First-principles data

| crystal | space group | functional | remark | energy of mixing from LaY3Ag2 and CeY3Ag2 in the P4/mmm structure [meV/atom] |
|---|---|---|---|---|
| LaCeY6Ag4 | I4/mmm | DFT-LDA | doubtful | 6.409 |